First-principles data

HSE06//r²SCAN+rVV10 gives the removal of one surface atom as MoF6(g) on monolayer MoS2, after adsorbing 5.7 F per nm² (1.40 nm² cell) (remark: not checked against measurements; a rebuilt layer, which a real surface needn't reach; an upper bound) a removal energy (at the easiest site found, with any ligands taken from the surface) of -1.64 eV. r²SCAN+rVV10 predicts that the removal of one surface atom as AlH3(g) on initially clean Al(110) after adsorption of 26.7 H atoms per nm² (periodic surface cell, 0.90 nm² in area) (remark: not checked against measurements; a rebuilt layer, which a real surface needn't reach; an upper bound) has a removal energy (at the easiest site found, with any ligands taken from the surface) of 2.11 eV. RPBE//r²SCAN+rVV10 gives the removal of one surface atom as SiBr(g) on initially bare Si0.5Ge0.5(100), with buckled dimers (p(2×2)), after adsorbing 6.5 Br per nm² (1.23 nm² cell) (remark: not checked against measurements; an upper bound; one random arrangement of the alloy) a removal energy (at the easiest site found, with any ligands taken from the surface) of 4.00 eV. RPBE//r²SCAN+rVV10 gives the removal of one surface atom as MoBr4(g) on initially clean Mo(110) after adsorption of 7.2 Br atoms per nm² (periodic surface cell, 0.84 nm² in area) (remark: not checked against measurements; an upper bound) a removal energy (at the easiest site found, with any ligands taken from the surface) of 6.18 eV.